According to PBEsol, In9GaSnPb (Pmm2, no. 25) has an enthalpy of mixing ΔH_mix from the Pmmm end members In9GaSn2 and In9GaPb2 of -0.447 meV atom⁻¹.